We ran rVV10 on triclinic C₁₀H₁₆N₂O₈Pd [#1] and found that its calculated energy band gap is 2.55 eV. When Cd5Al2 [I4/mmm] (at 2.5 GPa) is calculated with DFT (PBEsol), the calculated energy band gap is 0.00 eV. We ran PBE0+SOC on triclinic C₄H₄TlI₃N₂ [#2] and found that its calculated energy band gap is 3.40 eV. When MgTiCdGa [Pmmm] is calculated with HSE06 hybrid DFT, the calculated energy band gap is 0.00 eV. When TeOI2 [P21/c] (at 1 GPa) is calculated with HSE06+D3(BJ), the calculated energy band gap is 1.31 eV. We ran HSE06 hybrid DFT on tetragonal Cd₃SeTe₂ [#139] (at 3 GPa) and found that its calculated energy band gap is 0.00 eV. In the lab, unstrained TiOCl (Pmmn) shows a band gap of 1.8 eV. When orthorhombic titanium(III) oxychloride [#59] (-2.25% uniaxial strain along [010]) is calculated with DFT-LDA, the calculated energy band gap is 0.00 eV. When VNi7 [Fm-3m] is calculated with HISS, the calculated energy band gap is 0.00 eV. We ran N12 on rhombohedral CrCs₄GeBr₁₂ [#166] (+1.5% uniaxial strain along [0001]) and found that its calculated energy band gap is 0.00 eV. We ran LAK on orthorhombic YMg₅ [#65] and found that its calculated energy band gap is 0.00 eV. We ran vdW-DF-C09 on orthorhombic W₂B₃ [#44] and found that its calculated energy band gap is 0.00 eV. When trigonal Cd₃MgSSe₃ [#156] (-4.5% biaxial strain in the (0001) plane, other dimensions held) is calculated with HSE06 hybrid DFT, the calculated energy band gap is 2.09 eV. We ran DFT (PBEsol) on monoclinic HfCa₃Sr₃O₈ [#12] and found that its calculated energy band gap is 3.78 eV. We ran MS1 on tetragonal GaNi₂Ti [#123] (+1.6% biaxial strain in the (001) plane) and found that its calculated energy band gap is 0.00 eV. When triclinic Li₄SiGeS₆ [#1] is calculated with GW (G0W0@r2SCAN), the calculated energy band gap is 4.68 eV. When monoclinic Zn₂Ba₄PNAs₂ [#6] (-1.5% biaxial strain in the (001) plane, other dimensions held) is calculated with GW (G0W0@HSE06) (remark: doubtful: the step to a band edge, which was taken from another method's bands, may not hold here), the calculated energy band gap is 1.19 eV.